DFT results

[r2SCAN] NaMn4P3 (P4/mmm, No. 123): energy of formation = -0.57 eV per atom
[r2SCAN] Y3Co8Sn4 (P6_3mc, No. 186): energy of formation = -0.27 eV per atom
[r2SCAN] Ca(BH4)2 (C2, No. 5): energy of formation = -0.38 eV per atom
[PBE] WIrB6 (R3m, No. 160): energy of formation = -0.01 eV per atom
[r2SCAN] Ni2In-type MnCoGe: energy of formation = -0.17 eV per atom
[r2SCAN+rVV10] Y2CuO4 (Cmce, No. 64): energy of formation = -3.02 eV per atom
[r2SCAN] Eu2NBr (P-3m1, No. 164): energy of formation = -1.60 eV per atom
[r2SCAN+rVV10] CsRb2P (Fm-3m): energy of formation = -0.32 eV per atom
[r2SCAN+U] quadruple perovskite Cu3Mn4ThO12: energy of formation = -1.96 eV per atom
[r2SCAN] PtPb2 (I4/mcm): energy of formation = -0.17 eV per atom
[PBE] TiTaP (P-62m, No. 189): energy of formation = -0.82 eV per atom
[r2SCAN] BaCrRuH6 (Cc, No. 9): energy of formation = -0.30 eV per atom
[r2SCAN] HgFeF5 (Immm, No. 71): energy of formation = -2.15 eV per atom
[r2SCAN] ScH2(BH4) (Pban, No. 50): energy of formation = -0.34 eV per atom
[r2SCAN] K2Cu2Cd(CN)6 (C2/m): energy of formation = 0.09 eV per atom
[r2SCAN] Sr2AuAs (P2_1/m, No. 11): energy of formation = -1.13 eV per atom
[r2SCAN+rVV10] CuNCl (Pbam, No. 55): energy of formation = -0.34 eV per atom
[r2SCAN] Y2Ni2Sn (P4/mbm): energy of formation = -0.57 eV per atom
[r2SCAN+U] Tl2VF5 (P4/mmm, No. 123): energy of formation = -2.60 eV per atom
[r2SCAN+rVV10] α-RuBr3: energy of formation = -0.40 eV per atom [experiment: RuBr3 (phase not stated): formation enthalpy = -138 kJ/mol (298.15 K)]
[HSEsol] Ba3Ca3P2S4 (P-62m): energy of formation = -1.84 eV per atom
[r2SCAN] Y4Mg3Co2 (P2/m, No. 10): energy of formation = -0.10 eV per atom
[r2SCAN] GdMg5 (F-43m, No. 216): energy of formation = 0.00 eV per atom
[PBE] Cs2TlFeF6 (Fm-3m): energy of formation = -2.40 eV per atom
[r2SCAN] Cs2AlH2(BH4) (Cmcm, No. 63), without spin polarization: energy of formation = -0.37 eV per atom
[PBE] TiNb3S6 (P6_322, No. 182): energy of formation = -1.28 eV per atom
[PBE+U] Ba2CrOsO6 (P6_3mc, No. 186): energy of formation = -2.40 eV per atom
[r2SCAN+rVV10] KGaSn2Se6 (P1, No. 1): energy of formation = -0.69 eV per atom
[r2SCAN+rVV10] Ni4MnS4 (P-42m, No. 111): energy of formation = -0.47 eV per atom
[r2SCAN+rVV10] Li2ZnSiSe4 (Pc, No. 7): energy of formation = -0.97 eV per atom
[r2SCAN] V5B3C (Cmcm, No. 63): energy of formation = -0.71 eV per atom
[r2SCAN+rVV10] LaCuGa (Pnma, No. 62): energy of formation = -0.50 eV per atom